Formula, Case, Functional, Remark, Cu 2p3/2 XPS peak position on a Fermi-referenced binding-energy scale calibrated with one measured line [eV], Cu 2p3/2 chemical shift referenced to the substrate's own Cu 2p3/2 line [eV], Cu 2p3/2 initial-state shift vs. the substrate line [eV], "Cu 2p3/2 XPS shift due to final-state effects, measured from the substrate's own peak [eV]"
bare Cu(111), "surface Cu atom (bonded to 9 Cu, and to Cl of the adsorbate; 0.1 Å above the adsorbate-free surface's top heavy atom; one of 4 alike) beside reacted Al2Cl6 (split into Al2Cl5 (on Cu) and Cl (on Cu)), coverage 1.14 per nm²", r²SCAN ΔSCF on r²SCAN+rVV10 geometries, "its lab check passed, but had no case like this; other products may be lower", 932.56, -0.24, -0.37, 0.13